{"compound": "corundum (aluminium oxide)", "system": "pair made of Mg on the Al site and N on the O site (Mg_Al–N_O)", "method": "PBE0", "remark": "Mg_Al–N_O(-2) is lower with its parts further apart", "E_bind for (Mg_Al–N_O)^{2-} from Mg_Al^{1-} + N_O^{1-} (> 0 is attractive) [eV]": -1.01}
{"compound": "Te0.973O0.027", "space_group": "P3121", "system": "chemically disordered alloy", "method": "HSE06", "calculated energy gap [eV]": 0.58}
{"compound": "(001)-oriented EuCo2As2 surface", "space_group": "I4/mmm", "system": "top layer half a plane of Eu, then As", "method": "r2SCAN", "work function Φ [eV]": 2.14}
{"compound": "RbCd(CO3)F", "space_group": "P-6m2", "system": "(10-10) surface, ending in CdF over O, from the bulk band edges", "method": "r2SCAN", "ionization potential (IP) [eV]": 6.54}
{"compound": "CuCdGaS3", "space_group": "Cm", "system": "Cu-on-Ga antisite (Cu_Ga)", "method": "r2SCAN with HSE06 band edges", "remark": "further charges may be stable", "acceptor ionization energy (0/1-) [eV]": 0.41, "(0/1-) acceptor level below the conduction band [eV]": 1.01, "(1-/2-) double acceptor level above the valence band [eV]": 1.17, "(1-/2-) double acceptor level below the conduction band [eV]": 0.25}
{"compound": "(101)-oriented beta-TiFeH surface", "space_group": "Pmma", "system": "top layer Fe, then Ti2H", "method": "r2SCAN", "work function Φ [eV]": 3.95}
{"compound": "high-pressure clinoenstatite (MgSiO3)", "space_group": "C2/c", "system": "Al on Si's site", "method": "r2SCAN with HSE06 band edges", "no-phonon line energy for electron trapping by the defect in charge state 0 [eV]": 5.06, "reorganisation energy λ for electron capture by a centre of charge 0 [eV]": 1.38, "average vibrational quantum for electron capture by a centre of charge 0 [meV]": 76, "lower-bound Huang-Rhys factor for capture of an electron by the defect with charge 0": 18.1, "classical barrier for nonradiative electron capture in the 0 charge state [eV]": 2.46, "peak emission energy E_em for electron capture at charge 0 (if radiative) [eV]": 3.68}
{"compound": "(0001)-oriented Mg2PtSi surface", "space_group": "P63/mmc", "system": "top layer Mg, then PtSi", "method": "r2SCAN", "work function Φ [eV]": 2.08}